First-principles data

With HSE06 on r2SCAN geometries, we obtain for an O atom (bonded to 1 In and 3 Zn; 3.87 Å from the defect) at interstitial H (charge +1; as a hydroxyl; nearest metals Zn at 2.4 Å, Zn at 2.5 Å, Zn at 2.6 Å, Zn at 2.6 Å and Zn at 2.7 Å) in amorphous indium zinc oxide with an atomic In:Zn ratio of 1:5 (remark: such values missed their lab check; a learned potential made the glass; includes a lasting rearrangement of the glass) an oxygen-17 quadrupolar coupling C_Q of -1.49 MHz.
With optB88-vdW//PBE0-D3(BJ), we obtain for the gas-phase reaction BH2OCH(CH2N(CH3)2)(CH3) → CH3N(CH3)CH2CHCH2 + BH2OH (remark: not checked against measurements) a molar enthalpy of reaction at 298 K of 106.1 kJ/mol.
With r2SCAN with semicore states, we obtain for a Zn atom (bonded to 4 O at 1.92 to 2.05 Å) (the higher in coupling of 2 such) in amorphous Ga-Zn oxide (Ga:Zn = 1:2) (defect-free, quenched sample 2) (remark: such values missed their lab check; a learned potential made the glass) a ⁶⁷Zn NMR quadrupolar coupling parameter C_Q of 9.5 MHz.
Calculations on lithium tantalate (R3c, no. 161) (LiNbO₃ prototype, [101̄1] tensile loading, all other stresses zero) with r2SCAN (remark: past the first instability in r2SCAN) yield a [1̄21̄0] lateral strain at a longitudinal tensile strain of 15% of -1.7 %, a [1̄21̄0] lateral strain at a longitudinal tensile strain of 17.5% of -1.7 %, a [1̄21̄0] lateral strain at a longitudinal tensile strain of 18.9% of -1.6 %, a [1̄21̄0] lateral strain at a longitudinal tensile strain of 20% of -1.5 %, a [1̄21̄0] lateral strain at a longitudinal tensile strain of 21.2% of -1.4 % and a [1̄21̄0] lateral strain at a longitudinal tensile strain of 22.5% of -1.1 %.